Q: What does r2SCAN+U give for F2Fe3O4 (C2/m, no. 12)?
A: The magnetic moment is 0.0 μB/atom.

Q: What does r2SCAN+U give for CuZnPdF6 (C2/c)?
A: The magnetic moment is 0.1 μB/atom.